{"formula": "strontium-doped ZrO2, monoclinic P21/c polymorph, 3.12% cation-site substitution, 1.56% of O sites vacant as compensation", "case": "ε_xx = ε_yy = +2% referred to the polar phase's (111) plane, this phase's own lowest-energy orientation, one SQS realization, Zr31SrO63", "xc": "LDA", "remark": "not checked against measurements", "energy relative to the polar orthorhombic Pca2_1 film [meV per formula unit]": -7.5}
{"formula": "polar orthorhombic (Pca21) HfO2", "case": "(101) film at +1% biaxial strain, uniform polarization reversal with the polar and spacer layers swapping roles", "xc": "r2SCAN", "remark": "not checked against measurements", "ferroelectric switching barrier [meV per formula unit]": 57.4, "P_s = ΔP/2 along the c axis [μC cm⁻²]": 49.7}